First-principles data

When Ni6Zr2Si [C2/m, #12] is calculated with r²SCAN, the principal component of the electric field gradient at the zirconium site is 4.74 ×10²¹ V/m², the η of the EFG at Zr is 0.57, the magnitude of CQ(Zr) is 20.2 MHz, the Zr NQR frequency ν_NQR (highest line) is 5.74 MHz, the principal component of the electric field gradient at the silicon site is 1.56 ×10²¹ V/m² and the η of the EFG at Si is 0.79.
We ran r2SCAN+rVV10 on Ba2Sb [I4/mmm] and found that its principal component of the electric field gradient at the antimony site is -2.74 ×10²¹ V/m², its η of the EFG at Sb is 0.00, its magnitude of CQ(Sb) is 36.0 MHz and its Sb NQR frequency ν_NQR (highest line) is 10.8 MHz.